First-principles data

amorphous SiO2 surface model (OH coverage = 4.1 nm⁻²), band of the bend of OH bonded to Si (mixed with the Si-O stretch of OH bonded to Si; motion of the slab's own bonds; the higher in wavenumber of 2 such; one mode per cell) at the reacting site after the step O-H* + HfCl4 → O-HfCl3* + HCl, 1.5 nm² surface cell by rev-vdW-DF2 (remark: such values missed their lab check in r2SCAN+rVV10; one small patch, and a learned potential made the glass; the product may have lower forms) => harmonic normal-mode frequency 965 1/cm